Calculated properties

Task: estimate the DFT (r2SCAN) result for the Ti<sub>Si</sub> defect in ruthenium monosilicide in No. 221 (remark: not checked against measurements).
Answer: formation energy relative to that of Ti's most stable site (extreme Ru-rich limit, where a native defect costs no energy) 0.00 eV, formation energy relative to that of Ti's most stable site (extreme Si-rich limit, where a native defect costs no energy) 0.09 eV and formation energy relative to that of Ti's most stable site (chemical potentials midway between their two extremes) 0.00 eV

Task: estimate the DFT (r2SCAN) result for Ti on Mo's site in Mo3Al in Pm-3n (remark: not checked against measurements).
Answer: formation energy relative to that of Ti's most stable site (extreme Mo-rich limit, where a native defect costs no energy) 0.67 eV, formation energy relative to that of Ti's most stable site (extreme Al-rich limit, where a native defect costs no energy) 0.00 eV and formation energy relative to that of Ti's most stable site (chemical potentials midway between their two extremes) 0.00 eV

Q: What does RPBE give for Ti on Si's site in CoSi in P213 (remark: not checked against measurements)?
A: The formation energy relative to that of Ti's most stable site (extreme Co-rich limit, where a native defect costs no energy) is 0.00 eV, the formation energy relative to that of Ti's most stable site (extreme Si-rich limit, where a native defect costs no energy) is 0.27 eV and the formation energy relative to that of Ti's most stable site (chemical potentials midway between their two extremes) is 0.00 eV.